Al₄PtNi₁₅ (space group P4/mmm) was studied in r2SCAN, where its formation enthalpy equals -0.34 eV atom⁻¹.

Within r2SCAN, Zn₂SrGe₂ (space group I4/mmm) is found to have a formation enthalpy of -0.34 eV atom⁻¹.

Within r2SCAN+U, LiCeP₄O₁₂ (lithium cerium tetraphosphate) (space group C2/c) is found to have a formation enthalpy of -2.77 eV atom⁻¹.

ZnHfMg (space group P4/nmm) was studied in r2SCAN, where its formation enthalpy equals -0.12 eV atom⁻¹.